Computed values

1. (100) surface of aluminum, initially bare, with 12.6 fluorine atoms added per square nanometer, recoil ejection of F from the surface, outermost F atom with 2 F-Al bonds to the surface, 9.717 eV recoil along the outward surface normal, 1.27 nm² cell, 0 K, single trajectory: r²SCAN molecular dynamics (remark: the fragment may still share charge with the slab where its flight was stopped) normal kinetic energy of the F atom at 5.56 fs 8.28 eV, normal kinetic energy of the F atom at 11.84 fs 6.03 eV, normal kinetic energy of the F atom at 17.94 fs 4.51 eV, normal kinetic energy of the F atom at 26.51 fs 3.22 eV, normal kinetic energy of the F atom at 36.59 fs 2.39 eV, normal kinetic energy of the F atom at 46.11 fs 1.98 eV